DFT results

tetragonal MoO<sub>2</sub>(001) surface, d<sub>slab</sub> = 6.4 Å by MACE-MPA-0 (machine-learned potential) (remark: doubtful: the cells may differ in a second way, such as a distortion that only some of them made, so their differences needn't come from the stated change) => surface energy 1.49 J m-2
Si<sub>2</sub>CGe(11-20) surface (R3m), d<sub>slab</sub> = 10.0 Å by r2SCAN meta-GGA (remark: doubtful: it includes the strain energy of another functional's geometry) => surface energy 0.40 J m-2
rutile-type SiO<sub>2</sub>(110) surface, d<sub>slab</sub> = 5.9 Å by rVV10 (remark: doubtful: it includes the strain energy of another functional's geometry) => surface energy 1.11 J m-2; vs measured: SiO2 (phase not stated): mean surface energy = 0.3 J/m²
Al<sub>2</sub>AsSb(11-20) surface (R3m), d<sub>slab</sub> = 18.7 Å by PET-MAD-S 1.6+D3(BJ) (machine-learned potential) => surface energy 0.79 J m-2
HfPdSi (Pnma), (010) surface, 7.7 Å film by revPBE (remark: doubtful: it includes the strain energy of another functional's geometry) => surface energy 2.10 J m-2
AuCu(11-20) surface (P-6m2), d<sub>slab</sub> = 4.3 Å by DFT (PBE) => surface energy 1.00 J m-2
PdCrSb<sub>2</sub>(10-10) surface (P-3m1), d<sub>slab</sub> = 7.1 Å by SevenNet-0 (machine-learned potential) => surface energy 0.56 J m-2
CuPt-ordered InGaSb2 (R3m), (11-20) surface, 6.8 Å film by DFT-LDA (remark: doubtful: it includes the strain energy of another functional's geometry) => surface energy 0.59 J m-2